Calculated properties

Formula & Space group & experimental value & Functional & Result \\
\hline
PtMnSb$_{6}$ & C2/m & - & r²SCAN+DMFT at 600 K with a fixed double counting, paramagnetic, with an assumed rate for phonons & electrical resistivity ρ of the paramagnetic phase at 600 K from DMFT 351 μΩ-cm \\
cuprite Cu$_{2}$O & - & band gap = 2.17 eV (cubic, 298 K), density = 6 g/cm³ (293 to 298 K) & HSE & calculated min. direct gap 1.96 eV; ρ$_{calc}$ 6.05 g cm⁻³; formation energy ΔE$_{cp}$ relative to the most competing phases -13 meV per atom \\
YBi3O6 & Ia-3 & - & r²SCAN & V/N 17 Å³ per atom \\
Ti$_{2}$ScO$_{5}$ & Cmcm & - & r²SCAN & ρ$_{calc}$ 3.80 g cm⁻³; cohesive energy 6.90 eV per atom \\
Cu$_{5}$Rh$_{5}$La$_{2}$ & Pmmm & - & r²SCAN & bulk modulus B$_{0}$ 151 GPa \\
Zn$_{4}$Pt$_{2}$Ac & P4$_{2}$/mnm & - & r²SCAN & modulus of rigidity 26 GPa; elastic modulus 73 GPa \\
TiY$_{8}$N$_{6}$ & R$\bar{3}$ & - & r²SCAN, with independent particles & extinction coefficient k of the film at 365 nm 0.88; film RI at 365 nm 2.07 \\
ScCu2 & I4/mmm & - & r²SCAN & net magnetization 0.0 Bohr magnetons per atom \\